* K2TaBr6 in Fm-3m: r2SCAN mean atomic volume 31.9 Å³/atom
* Ag2Cr2SnS6 in C2/m, C2/m order with 33% unlike pairs: TASK largest local spin magnetic moment μ_spin 3.374 Bohr magnetons
* BaZrPd2Sb2 in P-3m1, +3% biaxial strain in the (0001) plane, other dimensions held: HSE06 theoretical energy band gap 0.00 eV
* Ta3W2Nb3 in Imm2, at 4 GPa: r2SCAN length of lattice vector a 3.233 Å, cell parameter along the b axis 4.622 Å, c 18.32 Å, calculated density 14.43 g/cm³, mean nearest-neighbour distance 2.779 Å, minimum first-shell coordination distance d_min of Ta 2.803 Å
* BiInO3 in Pna21: HSE06 theoretical minimum vertical band gap 4.273 eV
* Ti2Ta3Nb3 in Immm: SG4 density of states within about 0.2 eV of the Fermi energy 1.579 states/eV per atom
* NiAs-type ZrTe in P63/mmc: PBEsol density of states within about 0.2 eV of the Fermi energy 0.328 states/eV per atom, polycrystalline shear modulus in the Voigt-Reuss-Hill approximation 66.04 GPa, Young's modulus E in the Hill approximation 163.8 GPa, energy difference ΔE with respect to the P-6m2 phase 53.37 meV atom⁻¹, Poisson's ratio νH in the Hill approximation 0.240, longitudinal wave velocity of the polycrystalline aggregate 4.965 km/s
* double perovskite MgLa2GeO6: WC CBM effective mass 2.22 m₀
* CaEu2Al6Ge6 in P-31m, -4.5% biaxial strain in the (0001) plane, other dimensions held: r2SCAN density of states within about 0.4 eV of the Fermi energy 0.777 states/eV per atom, spin polarization near the Fermi level 89.12 %, largest local spin magnetic moment μ_spin 6.468 Bohr magnetons
* MgCd2Hg2Te5 in Imm2, +1.5% biaxial strain in the (001) plane: HSE06 mean atomic volume 35.3 Å³/atom
* KBiSn2O6 in R3, on the lattice of KBiTi2O6: PBEsol+U theoretical minimum vertical band gap 3.004 eV
* Zr3TiSe8 in Cmmm: LDA (remark: doubtful: it includes the strain energy of another functional's geometry) ΔEf -1.14 eV/atom
* ScNi4Zn in F-43m: r2SCAN mean atomic volume 12.5 Å³/atom
* KGaBr6 in P1: HSE06 theoretical energy band gap 3.39 eV
* BaCaTi2O6 in Amm2: r2SCAN theoretical minimum vertical band gap 2.796 eV
* NiAl2 in C2/m, -0.75% biaxial strain in the (100) plane: LDA mean atomic volume 12.9 Å³/atom